Calculated properties

formula  system  theory  remark  solution energy (taking up hexagonal La2O3 and H2O and giving off monoclinic HfO2) [eV per La]  change on doping in the vacuum-level step (face near the dopants minus far face) [eV]
isolated slab with 6 metal-atom layers built from bulk antipolar Pbca HfO<sub>2</sub> in the (001) orientation  indices based on a 10.0 × 5.2 × 5.0 Å cell, adsorbate-free, 1 La on the Hf sublattice with 1 H interstitials per 52 Å² cell, dopants in the second cation plane from the surface  r2SCAN+rVV10  not checked against measurements; includes a move of the H to the surface  -0.710  -0.99